Relaxed structures from a DFT study of N on O's site near the interface of Al2O3 on GaN(0001)

They can include metastable forms and reference structures, such as a clean host or a free molecule. Learned potentials proposed many of the starting structures, and made any amorphous part.

A periodic cell (Al52Ga75H4N76O78, charge +1), relaxed in r2SCAN:
285
Lattice="11.4785 0 0 -0.4415 11.47 0 -0.3313 -0.3754 23.6772" pbc="T T T"
N 0.792 10.08 0.038
N 8.741 2.447 0.121
N 2.529 3.99 0.098
N 10.949 4.785 0.126
N 7.858 5.493 0.052
N 6.537 0.169 0.232
N 0.337 1.681 0.19
N 4.753 6.257 0.151
N 6.961 8.552 0.161
N 3.901 9.36 0.198
N 1.687 7.056 0.255
N 10.041 7.829 0.324
N 9.148 10.877 0.31
Ga 5.154 1.471 0.68
Ga 2.158 2.181 0.711
Ga 7.358 3.729 0.679
Ga 10.479 3.007 0.766
Ga 4.312 4.471 0.753
Ga 1.222 5.238 0.799
Ga 9.579 5.997 0.816
Ga 6.549 6.749 0.775
Ga 3.486 7.563 0.816
Ga 0.347 8.352 0.841
Ga 5.666 9.827 0.829
Ga 2.54 10.617 0.754
Ga 10.966 11.332 0.797
Ga 8.296 0.727 0.86
Ga 8.679 9.076 0.907
N 5.19 1.45 2.666
N 2.124 2.207 2.676
N 10.514 2.979 2.718
N 7.4 3.736 2.674
N 4.317 4.499 2.712
N 1.239 5.272 2.741
N 6.534 6.795 2.732
N 2.549 10.631 2.714
N 10.965 11.382 2.738
N 8.292 0.699 2.783
N 9.62 6.02 2.761
N 3.449 7.569 2.753
N 0.367 8.34 2.773
N 8.729 9.098 2.823
N 5.653 9.864 2.764
Ga 3.44 0.944 3.348
Ga 5.645 3.224 3.331
Ga 6.513 0.193 3.368
Ga 0.367 1.705 3.353
Ga 8.737 2.494 3.357
Ga 2.559 3.985 3.355
Ga 10.956 4.757 3.379
Ga 7.846 5.508 3.353
Ga 4.769 6.281 3.36
Ga 1.687 7.052 3.389
Ga 10.071 7.812 3.385
Ga 6.959 8.577 3.403
Ga 3.876 9.364 3.371
Ga 0.806 10.123 3.403
Ga 9.191 10.896 3.39
N 6.529 0.198 5.318
N 3.439 0.957 5.309
N 0.375 1.712 5.311
N 8.758 2.488 5.31
N 5.652 3.241 5.295
N 2.561 4.003 5.315
N 10.967 4.769 5.333
N 7.862 5.536 5.305
N 4.77 6.306 5.315
N 1.688 7.064 5.338
N 10.085 7.83 5.334
N 6.978 8.606 5.343
N 3.879 9.374 5.325
N 0.807 10.131 5.347
N 9.209 10.904 5.336
Ga 8.307 0.699 5.935
Ga 5.2 1.465 5.947
Ga 10.53 2.979 5.948
Ga 7.422 3.752 5.923
Ga 4.327 4.519 5.932
Ga 9.631 6.044 5.937
Ga 6.541 6.814 5.935
Ga 8.761 9.116 5.945
Ga -0.065 -0.059 5.982
Ga 2.126 2.229 5.974
Ga 1.253 5.284 5.973
Ga 3.451 7.588 5.957
Ga 0.371 8.345 5.971
Ga 5.646 9.884 5.954
Ga 2.566 10.652 5.978
N -0.041 -0.052 7.944
N 8.319 0.694 7.886
N 5.194 1.473 7.901
N 2.13 2.254 7.946
N 10.55 2.975 7.903
N 7.436 3.758 7.871
N 4.33 4.542 7.887
N 1.257 5.303 7.945
N 9.637 6.054 7.888
N 6.557 6.841 7.881
N 3.455 7.607 7.913
N 0.387 8.358 7.925
N 8.784 9.131 7.893
N 5.65 9.898 7.904
N 2.567 10.67 7.935
Ga 6.545 0.219 8.519
Ga 8.77 2.476 8.487
Ga 5.66 3.261 8.479
Ga 10.95 4.771 8.511
Ga 7.863 5.549 8.486
Ga 4.793 6.33 8.496
Ga 10.096 7.84 8.515
Ga 7.008 8.64 8.489
Ga 9.222 10.914 8.542
Ga 3.437 0.976 8.595
Ga 0.386 1.719 8.611
Ga 2.587 4.031 8.575
Ga 1.704 7.096 8.573
Ga 3.885 9.395 8.556
Ga 0.824 10.128 8.598
N 8.783 2.479 10.422
N 5.675 3.28 10.411
N 7.841 5.549 10.447
N 4.821 6.351 10.434
N 7.037 8.683 10.429
N 6.542 0.252 10.464
N 10.928 4.769 10.461
N 10.108 7.828 10.459
N 3.878 9.416 10.515
N 9.26 10.933 10.494
N 3.406 1.004 10.573
N 0.397 1.724 10.622
N 2.61 4.073 10.579
N 1.724 7.109 10.564
N 0.84 10.103 10.572
Ga 7.452 3.741 10.972
Ga 9.586 6.055 11.031
Ga 6.574 6.89 11.037
Ga 5.684 9.934 11.028
Ga 8.324 0.706 11.129
Ga 5.208 1.518 11.097
Ga 10.498 2.988 11.095
Ga 4.428 4.579 11.064
Ga 1.219 5.328 11.072
Ga 3.519 7.616 11.124
Ga 8.815 9.157 11.059
Ga -0.029 -0.091 11.227
Ga 0.362 8.33 11.2
Ga 2.57 10.681 11.235
Ga 2.141 2.317 11.271
H 8.398 0.708 12.664
O 7.465 3.4 12.828
O 0.686 5.373 12.849
O 6.755 7.308 12.826
O 5.058 1.808 12.893
O 4.916 4.648 12.933
O 9.36 6.265 12.913
O 3.984 7.443 12.914
O 9.114 9.094 12.918
O 5.472 9.936 12.86
O 10.391 3.035 13.044
O 1.798 2.772 13.141
O 0.092 8.117 13.122
O 2.634 10.921 13.15
O -0.175 10.985 13.057
Al 5.827 3.218 13.543
Al 8.307 7.692 13.623
Al 11.005 6.521 13.659
Al 8.799 2.841 13.843
Al 0.379 3.85 13.784
Al 5.439 8.323 13.806
Al 4.241 5.991 13.893
Al 10.669 9.535 13.92
Al 4.283 10.801 13.877
Al 1.636 -0.119 14.346
O 8.559 1.299 14.737
Al 2.537 2.678 14.755
O 10.878 5.102 14.825
O 7.099 8.577 14.843
N 2.843 5.332 14.874
O 4.357 9.356 14.941
O 5.416 0.42 15.049
O 5.262 6.858 15.01
O 9.635 7.328 15.056
O 0.331 0.896 15.186
O 6.339 2.973 15.238
O 0.756 9.819 15.215
O 9.496 10.242 15.206
O 2.896 1.03 15.29
O 8.745 3.842 15.259
O 3.662 4.02 15.257
Al 9.152 5.533 15.346
Al 10.072 0.518 15.388
O 1.016 3.333 15.52
Al 6.926 1.121 15.572
O 7.465 5.809 15.922
Al 8.026 9.614 15.956
Al 6.567 7.317 16.167
Al 7.264 4.053 16.43
Al 2.44 6.327 16.448
Al 4.412 0.856 16.514
Al -0.021 4.807 16.525
O 7.24 11.049 16.531
Al 4.065 9.095 16.618
Al 0.473 1.91 16.739
O 2.564 8.121 16.671
O 0.765 6.305 16.77
Al 1.022 9.124 16.815
O 10.202 1.359 16.906
Al 4.276 4.019 16.952
O 9.795 5.68 17.055
Al 9.709 7.487 17.095
O 8.075 8.221 17.058
O 6.134 1.412 17.201
O 3.796 2.382 17.356
O 5.339 8.016 17.352
O 10.831 8.816 17.383
O 3.913 10.714 17.405
O 5.859 4.471 17.54
O 3.197 5.243 17.633
O -0.163 3.452 17.656
O 8.42 3.737 17.852
Al 7.13 0.321 18.066
O 1.444 1.32 18.102
Al 9.516 2.412 18.121
O 1.557 9.805 18.441
O 8.445 1.121 18.82
Al 9.049 5.263 18.75
O 9.725 7.187 18.992
Al 3.327 2.311 19.087
Al 5.056 7.646 19.078
Al 10.273 9.261 19.076
Al 1.513 -0.069 19.194
O 5.869 10.732 19.209
O 8.667 10.056 19.329
Al 4.053 10.604 19.328
O -0.651 10.968 19.278
O 2.092 3.622 19.413
Al 5.876 4.638 19.38
O 3.709 8.766 19.377
Al 0.259 3.402 19.491
Al 2.866 5.31 19.462
O 1.606 6.616 19.487
O 3.373 0.563 19.573
O 10.519 2.116 19.596
O 10.65 4.899 19.605
O 4.623 6.009 19.561
Al 9.832 0.42 19.709
O 4.797 3.238 19.749
Al 1.907 8.416 19.657
O 7.545 5.205 19.765
Al -0.22 6.637 19.873
O 6.489 8.066 19.94
Al 7.094 9.662 19.87
O 0.089 8.496 20.091
O 1.561 -0.313 21.121
O 3.006 5.111 21.346
O 3.953 10.588 21.303
O 9.301 0.578 21.438
O 6.722 2.038 21.369
O 0.512 3.565 21.376
O 3.372 2.238 21.542
O 5.809 4.744 21.524
O 2.027 8.625 21.473
Al 5.237 2.89 21.616
O 8.941 3.831 21.614
O 10.782 6.331 21.61
O 7.221 9.748 21.636
Al 3.141 0.413 21.686
Al 7.611 5.124 21.702
O 8.017 6.919 21.75
O 4.821 7.647 21.758
O 10.009 9.249 21.767
Al 0.454 9.568 21.77
Al 8.343 2.099 21.91
Al 2.215 3.602 21.898
Al 10.586 4.514 21.912
Al 6.621 8.061 21.904
Al 4.47 5.892 21.955
Al 3.647 8.989 22.028
Al 9.617 7.526 22.183
Al 8.742 10.447 22.178
H -0.012 1.29 22.846
H 6.246 -0.23 22.889
H 1.349 6.71 22.912
N 3.088 0.495 23.653
N 5.253 2.855 23.653

A periodic cell (Al52Ga75H4N76O78, charge +1), relaxed in r2SCAN:
285
Lattice="11.4785 0 0 -0.4415 11.47 0 -0.3313 -0.3754 23.6772" pbc="T T T"
N 5.59 3.247 0
N 8.733 2.46 0.131
N 2.519 4.022 0.079
N 10.939 4.801 0.122
N 7.847 5.502 0.059
N 0.789 10.101 0.061
N 6.528 0.174 0.242
N 0.328 1.697 0.203
N 4.73 6.279 0.184
N 6.947 8.558 0.155
N 3.882 9.366 0.183
N 1.666 7.072 0.265
N 10.029 7.842 0.318
N 9.145 10.897 0.307
Ga 5.151 1.49 0.688
Ga 2.151 2.212 0.708
Ga 7.347 3.741 0.701
Ga 10.47 3.022 0.777
Ga 4.301 4.474 0.762
Ga 1.211 5.248 0.805
Ga 9.566 6.008 0.819
Ga 6.539 6.754 0.787
Ga 3.461 7.578 0.837
Ga 5.649 9.829 0.828
Ga 2.538 10.635 0.763
Ga 10.958 11.349 0.82
Ga 8.287 0.736 0.87
Ga 0.33 8.364 0.854
Ga 8.666 9.09 0.905
N 5.178 1.437 2.677
N 2.105 2.203 2.681
N 10.496 2.974 2.729
N 7.39 3.727 2.696
N 4.299 4.489 2.727
N 6.521 6.782 2.746
N 2.534 10.617 2.723
N 8.279 0.688 2.794
N 1.218 5.262 2.752
N 9.603 6.012 2.769
N 3.427 7.559 2.772
N 0.344 8.327 2.787
N 8.71 9.085 2.825
N 5.637 9.846 2.767
N 10.947 11.373 2.758
Ga 3.422 0.933 3.348
Ga 5.631 3.212 3.342
Ga 6.498 0.175 3.374
Ga 0.346 1.699 3.367
Ga 8.724 2.482 3.379
Ga 2.54 3.977 3.369
Ga 10.935 4.747 3.399
Ga 7.833 5.497 3.378
Ga 4.754 6.268 3.373
Ga 1.663 7.038 3.408
Ga 10.048 7.798 3.407
Ga 6.944 8.561 3.419
Ga 3.861 9.351 3.385
Ga 0.789 10.107 3.414
Ga 9.171 10.877 3.409
N 6.514 0.157 5.324
N 3.414 0.919 5.308
N 0.339 1.682 5.327
N 8.741 2.456 5.336
N 5.636 3.208 5.306
N 2.534 3.973 5.333
N 7.844 5.504 5.335
N 4.755 6.274 5.332
N 3.862 9.338 5.338
N 10.939 4.737 5.356
N 1.659 7.028 5.36
N 10.054 7.79 5.362
N 6.959 8.564 5.364
N 0.779 10.088 5.358
N 9.18 10.858 5.356
Ga 5.18 1.424 5.939
Ga 4.309 4.483 5.939
Ga 8.287 0.664 5.954
Ga 2.098 2.188 5.971
Ga 10.506 2.953 5.992
Ga 7.403 3.719 5.952
Ga 1.219 5.247 6.002
Ga 9.608 6.004 5.987
Ga 6.524 6.776 5.975
Ga 3.428 7.549 5.966
Ga 0.338 8.304 5.999
Ga 8.735 9.071 5.989
Ga 5.63 9.844 5.97
Ga 2.54 10.609 5.978
Ga 10.944 11.371 5.99
N -0.079 -0.119 7.946
N 8.298 0.642 7.902
N 5.173 1.407 7.884
N 2.092 2.179 7.933
N 7.413 3.708 7.903
N 4.312 4.484 7.894
N 9.608 5.988 7.948
N 6.536 6.779 7.934
N 3.427 7.547 7.922
N 8.748 9.058 7.949
N 5.632 9.837 7.923
N 2.53 10.596 7.93
N 10.521 2.941 7.962
N 1.218 5.243 7.983
N 0.339 8.286 7.958
Ga 6.523 0.163 8.526
Ga 8.736 2.42 8.533
Ga 5.638 3.186 8.48
Ga 2.562 3.953 8.546
Ga 4.757 6.273 8.515
Ga 3.415 0.905 8.56
Ga 0.347 1.643 8.617
Ga 10.919 4.731 8.618
Ga 7.843 5.483 8.569
Ga 1.678 7.039 8.591
Ga 10.057 7.76 8.596
Ga 6.968 8.579 8.551
Ga 3.86 9.336 8.555
Ga 0.781 10.062 8.608
Ga 9.191 10.855 8.57
N 5.638 3.167 10.404
N 6.52 0.189 10.462
N 3.391 0.899 10.514
N 8.74 2.409 10.468
N 2.596 3.943 10.519
N 7.814 5.468 10.544
N 4.766 6.281 10.466
N 6.97 8.609 10.523
N 3.851 9.349 10.505
N 9.216 10.852 10.513
N 0.345 1.606 10.613
N 10.915 4.73 10.631
N 1.709 7.03 10.583
N 10.055 7.721 10.556
N 0.786 10.001 10.574
Ga 4.392 4.47 11.015
Ga 5.17 1.422 11.088
Ga 10.467 2.888 11.113
Ga 7.38 3.646 11.066
Ga 1.278 5.227 11.069
Ga 6.526 6.808 11.064
Ga 3.488 7.576 11.145
Ga 8.772 9.09 11.092
Ga 5.619 9.909 11.081
Ga 8.287 0.629 11.181
Ga 2.112 2.176 11.187
Ga 0.328 8.227 11.234
Ga 2.521 10.594 11.193
Ga 9.526 5.991 11.301
Ga -0.523 11.255 11.283
H 8.329 0.522 12.712
O 5.029 4.575 12.806
O 4.917 1.567 12.931
O 7.314 3.176 12.863
O 1.356 5.146 12.935
O 8.982 8.965 12.932
O 5.296 10.131 12.896
O 1.79 2.467 13.039
O 10.388 2.946 13.042
O 6.45 7.121 12.961
O 3.938 7.529 12.976
O 2.51 10.88 13.049
O -0.298 10.737 13.1
O 8.962 6.131 13.151
O 0.174 7.891 13.151
Al 4.901 6.136 13.575
Al 5.594 3.065 13.746
Al 0.481 3.654 13.666
Al 8.099 7.65 13.701
Al 4.566 -0.195 13.872
Al 8.741 2.893 13.874
Al 5.154 8.669 13.909
Al 0.675 6.417 13.969
Al 10.522 9.227 14.046
Al 1.132 11.147 14.27
O 11.041 5.074 14.517
Al 2.689 2.394 14.58
O 8.667 1.351 14.775
O 4.102 3.349 14.884
Al 9.378 5.721 14.946
O 6.955 8.696 14.857
O 4.16 9.629 15.021
O 5.582 0.542 15.12
O 9.621 7.668 15.057
O 3.071 0.741 15.155
O 0.481 0.859 15.183
O 8.867 4.043 15.16
O 5.228 7.1 15.181
O 0.726 9.665 15.211
O 9.492 10.316 15.227
Al 10.197 0.58 15.341
O 6.615 3.005 15.273
N 4.238 5.913 15.292
O 1.241 3.308 15.351
Al 7.067 1.231 15.679
O 1.263 6.286 15.669
O 7.615 6.044 15.854
Al 8.004 9.735 15.92
Al 7.431 4.264 16.315
Al 0.188 4.893 16.269
Al 6.646 7.481 16.306
Al 2.841 6.511 16.363
Al 4.539 0.961 16.548
Al 4.352 4.15 16.527
O 7.281 11.141 16.61
Al 0.626 2.025 16.692
O 10.199 5.851 16.734
Al 4.074 9.287 16.712
O 10.337 1.556 16.81
O 2.618 8.213 16.843
Al 1.048 9.183 16.847
Al 9.664 7.535 16.987
O 8.063 8.386 17.088
O 3.836 2.502 17.24
O 6.191 1.511 17.302
O 5.914 4.562 17.379
O 5.344 8.166 17.418
O 10.879 8.775 17.41
O 0.156 3.648 17.541
O 3.07 5.172 17.492
O 3.978 10.859 17.525
O 8.577 3.92 17.752
Al 9.549 2.497 18.043
Al 7.154 0.391 18.14
O 1.572 1.399 18.068
O 1.549 9.889 18.455
O 8.517 1.225 18.781
Al 9.04 5.311 18.821
Al 3.351 2.385 18.94
O 9.623 7.067 18.877
Al 10.342 9.423 19.011
Al 5.037 7.715 19.129
Al 1.581 0.032 19.202
Al 5.845 4.649 19.192
O -0.602 11.107 19.216
O 1.559 6.657 19.328
O 8.728 10.128 19.34
O 5.931 10.793 19.296
Al 0.329 3.506 19.416
Al 2.868 5.34 19.356
O 4.603 6.036 19.394
O 3.701 8.848 19.438
Al 4.102 10.701 19.418
O 10.596 2.223 19.472
O 2.148 3.655 19.455
O 3.397 0.661 19.624
O 10.662 4.921 19.564
Al 1.881 8.46 19.628
Al 9.889 0.547 19.7
O 4.819 3.273 19.702
O 7.489 5.168 19.75
Al -0.276 6.672 19.811
O 6.508 8.094 19.943
Al 7.159 9.675 19.867
O 0.03 8.509 20.021
O 1.564 -0.265 21.129
O 0.518 3.619 21.344
O 2.985 5.214 21.298
O 3.946 10.636 21.34
O 9.34 0.645 21.421
O 6.721 2.078 21.367
O 1.981 8.647 21.446
O 3.418 2.311 21.607
Al 5.234 2.946 21.586
O 8.937 3.861 21.599
O 5.76 4.789 21.571
O 10.763 6.361 21.563
O 7.273 9.753 21.634
Al 3.148 0.493 21.704
Al 7.564 5.129 21.694
O 8.015 6.923 21.735
O 4.806 7.66 21.721
O 10.042 9.287 21.783
Al 0.453 9.621 21.805
Al 8.334 2.141 21.928
Al 2.229 3.668 21.85
Al 10.588 4.538 21.904
Al 6.624 8.076 21.901
Al 4.438 5.916 22.004
Al 3.618 9.006 22.006
Al 9.613 7.55 22.178
Al 8.773 10.495 22.17
H 6.235 -0.222 22.898
H -0.025 1.304 22.859
H 1.333 6.723 22.922
N 3.08 0.518 23.668

A periodic cell (Al52Ga75H4N76O78, net moment 1 μB), relaxed in r2SCAN:
285
Lattice="11.4785 0 0 -0.4415 11.47 0 -0.3313 -0.3754 23.6772" pbc="T T T"
N 7.859 5.502 0.048
N 0.793 10.091 0.037
N 8.738 2.457 0.111
N 2.53 4.003 0.102
N 10.949 4.796 0.098
N 6.539 0.175 0.236
N 0.336 1.69 0.192
N 4.749 6.266 0.171
N 6.962 8.553 0.154
N 3.907 9.367 0.197
N 1.685 7.066 0.254
N 10.043 7.837 0.297
N 9.152 10.883 0.298
Ga 5.16 1.487 0.675
Ga 2.159 2.192 0.707
Ga 7.356 3.741 0.671
Ga 2.543 10.628 0.745
Ga 10.475 3.022 0.751
Ga 4.315 4.472 0.758
Ga 1.214 5.245 0.79
Ga 9.578 6.004 0.795
Ga 6.555 6.751 0.775
Ga 3.482 7.573 0.817
Ga 0.342 8.36 0.831
Ga 5.672 9.831 0.828
Ga 10.965 11.34 0.795
Ga 8.301 0.736 0.852
Ga 8.682 9.08 0.892
N 5.185 1.45 2.67
N 2.113 2.208 2.68
N 10.503 2.982 2.714
N 7.396 3.736 2.679
N 4.308 4.499 2.723
N 1.226 5.272 2.74
N 6.529 6.796 2.738
N 2.54 10.63 2.713
N 10.954 11.383 2.742
N 8.287 0.701 2.782
N 9.613 6.023 2.753
N 3.437 7.571 2.758
N 0.355 8.34 2.77
N 8.722 9.098 2.816
N 5.649 9.864 2.767
Ga 3.432 0.944 3.345
Ga 5.641 3.224 3.334
Ga 6.508 0.195 3.368
Ga 0.351 1.708 3.354
Ga 8.729 2.495 3.365
Ga 2.547 3.986 3.357
Ga 10.942 4.758 3.381
Ga 7.841 5.507 3.356
Ga 4.762 6.282 3.36
Ga 1.672 7.051 3.389
Ga 10.06 7.81 3.387
Ga 6.955 8.577 3.406
Ga 3.868 9.365 3.37
Ga 0.795 10.121 3.401
Ga 9.179 10.893 3.395
N 6.516 0.194 5.321
N 3.424 0.949 5.31
N 0.347 1.706 5.318
N 8.741 2.482 5.327
N 5.643 3.235 5.301
N 2.54 3.996 5.323
N 10.944 4.76 5.34
N 7.848 5.528 5.312
N 4.758 6.302 5.317
N 1.663 7.053 5.343
N 10.063 7.82 5.34
N 3.865 9.369 5.326
N 0.784 10.118 5.35
N 9.184 10.895 5.347
N 6.965 8.601 5.351
Ga 7.407 3.75 5.948
Ga 4.314 4.512 5.926
Ga 6.53 6.807 5.946
Ga 3.43 7.58 5.95
Ga 11.39 -0.07 5.987
Ga 8.287 0.693 5.959
Ga 5.186 1.46 5.951
Ga 2.103 2.215 5.971
Ga 10.509 2.976 5.974
Ga 1.224 5.272 5.985
Ga 9.611 6.035 5.958
Ga 0.345 8.333 5.985
Ga 8.746 9.104 5.968
Ga 5.633 9.882 5.958
Ga 2.545 10.642 5.974
N -0.075 -0.074 7.948
N 8.287 0.684 7.917
N 5.174 1.467 7.906
N 2.096 2.22 7.941
N 10.518 2.97 7.94
N 7.414 3.755 7.902
N 4.314 4.528 7.878
N 9.608 6.038 7.909
N 6.541 6.831 7.892
N 3.424 7.591 7.903
N 0.348 8.331 7.943
N 8.765 9.11 7.92
N 5.629 9.899 7.909
N 2.534 10.649 7.93
N 1.218 5.276 7.963
Ga 8.737 2.466 8.534
Ga 5.638 3.252 8.501
Ga 2.572 3.999 8.544
Ga 7.844 5.547 8.547
Ga 4.77 6.322 8.485
Ga 6.978 8.635 8.508
Ga 3.863 9.379 8.541
Ga 6.509 0.215 8.558
Ga 3.419 0.951 8.582
Ga 0.347 1.69 8.623
Ga 10.902 4.769 8.575
Ga 1.677 7.073 8.576
Ga 10.062 7.805 8.576
Ga 0.787 10.104 8.606
Ga 9.193 10.898 8.572
N 5.638 3.271 10.44
N 4.785 6.348 10.409
N 6.99 8.691 10.439
N 6.477 0.266 10.52
N 8.741 2.467 10.472
N 2.607 4.002 10.518
N 10.871 4.772 10.549
N 7.815 5.554 10.508
N 10.064 7.777 10.527
N 3.852 9.396 10.485
N 9.218 10.915 10.52
N 3.392 0.96 10.556
N 0.345 1.668 10.631
N 1.695 7.052 10.566
N 0.8 10.056 10.572
Ga 7.41 3.745 11.034
Ga 1.218 5.239 11.009
Ga 5.142 1.544 11.135
Ga 10.469 2.961 11.136
Ga 4.391 4.589 11.062
Ga 6.52 6.893 11.066
Ga 3.488 7.606 11.096
Ga 8.773 9.136 11.082
Ga 5.632 9.929 11.073
Ga 8.282 0.689 11.179
Ga 2.102 2.251 11.196
Ga 0.331 8.275 11.226
Ga 2.538 10.63 11.202
Ga -0.072 -0.167 11.297
Ga 9.529 6.049 11.279
H 8.294 0.63 12.711
O 1.078 5.018 12.838
O 6.616 7.419 12.82
O 7.364 3.392 12.866
O 4.851 4.82 12.898
O 3.904 7.519 12.891
O 9.081 9.021 12.909
O 5.348 9.972 12.894
O 4.755 2.076 12.955
O 1.9 2.466 13.114
O 10.418 3.003 13.062
O 9.011 6.167 13.118
O 0.212 7.945 13.126
O -0.235 10.787 13.098
O 2.589 10.886 13.083
Al 8.169 7.718 13.664
Al 5.725 3.427 13.751
Al 0.531 3.564 13.794
Al 5.339 8.356 13.822
Al 8.771 2.913 13.898
Al 4.065 6.067 13.917
Al 0.78 6.44 13.873
Al 10.575 9.266 14.049
Al 4.174 10.792 13.974
Al 3.35 2.21 14.115
Al 1.141 11.233 14.316
O 8.68 1.332 14.738
O -0.379 5.472 14.777
N 2.412 6.231 14.773
Al 9.322 5.774 14.928
O 6.983 8.632 14.865
O 5.535 0.474 14.953
O 4.162 3.588 14.971
O 5.147 6.857 15.027
O 4.239 9.359 15.002
O 9.583 7.679 15.101
O 3.088 0.772 15.161
O 0.431 0.888 15.163
O 6.707 2.974 15.216
O 9.035 4.019 15.197
O 0.744 9.723 15.242
O 9.477 10.265 15.218
Al 10.164 0.518 15.373
O 0.865 3.437 15.532
Al 7.045 1.145 15.57
O 7.524 5.914 15.65
Al 8.013 9.614 15.958
Al 6.526 7.311 16.138
Al 7.504 4.204 16.322
Al 4.505 0.825 16.498
Al -0.134 4.812 16.475
O 7.272 11.075 16.538
Al 2.321 6.394 16.626
Al 0.552 1.998 16.678
Al 4.352 3.934 16.719
Al 4.02 9.087 16.691
O 10.305 1.343 16.9
O 2.493 8.161 16.866
Al 0.982 9.2 16.9
O 9.724 5.768 16.958
Al 9.641 7.547 17.041
O 0.723 6.158 17.142
O 7.982 8.244 17.104
O 6.153 1.405 17.173
O 3.823 2.343 17.276
O 5.934 4.492 17.36
O 5.306 8.007 17.35
O 10.8 8.855 17.419
O 3.952 10.724 17.43
O 3.278 5.169 17.463
O -0.217 3.464 17.679
O 8.49 3.764 17.805
Al 7.167 0.355 18.066
O 1.504 1.385 18.106
Al 9.615 2.446 18.083
O 1.572 9.883 18.487
Al 9.08 5.318 18.691
O 8.49 1.171 18.786
Al 3.278 2.314 18.954
O 9.726 7.202 18.996
Al 5.071 7.656 19.076
Al 10.268 9.264 19.109
Al 1.513 -0.01 19.223
Al 5.896 4.625 19.185
O 5.898 10.781 19.225
O 8.675 10.087 19.346
Al 4.08 10.649 19.346
O -0.638 10.984 19.307
O 2.102 3.652 19.361
Al 2.937 5.282 19.398
O 3.746 8.806 19.399
Al 0.274 3.434 19.47
O 4.658 5.996 19.455
O 1.716 6.634 19.521
O 3.393 0.606 19.598
O 10.559 2.126 19.618
O 10.648 4.915 19.618
Al 9.846 0.455 19.702
O 4.79 3.274 19.668
O 7.534 5.204 19.7
Al 1.947 8.44 19.658
Al -0.166 6.64 19.804
O 6.495 8.085 19.942
Al 7.101 9.681 19.866
O 0.126 8.495 20.069
O 1.572 -0.267 21.143
O 3.055 5.103 21.321
O 3.979 10.617 21.318
O 9.29 0.595 21.432
O 6.716 2.067 21.35
O 0.544 3.598 21.361
O 5.809 4.759 21.547
O 2.043 8.67 21.476
O 3.411 2.276 21.57
Al 5.233 2.936 21.553
O 8.94 3.849 21.597
Al 7.6 5.126 21.642
O 10.827 6.357 21.583
O 7.23 9.749 21.638
Al 3.167 0.454 21.677
O 8.029 6.916 21.729
O 4.825 7.641 21.748
O 10.026 9.263 21.74
Al 0.471 9.595 21.759
Al 8.338 2.12 21.892
Al 2.239 3.625 21.895
Al 10.597 4.541 21.858
Al 6.632 8.059 21.89
Al 4.482 5.888 21.981
Al 3.667 9.006 22.021
Al 9.639 7.527 22.145
Al 8.751 10.459 22.159
H -0.009 1.297 22.847
H 6.244 -0.225 22.892
H 1.341 6.718 22.911
N 3.093 0.509 23.657
N 5.26 2.867 23.661
